{"formula": "NiAl3", "sg": "Pnma", "case": "(010) surface, 7.4 Å film", "xc": "PBE", "mean nearest-neighbour distance [Å]": 2.393, "distance between the top and bottom atomic planes of the slab [Å]": 6.146, "minimum interatomic distance [Å]": 2.343}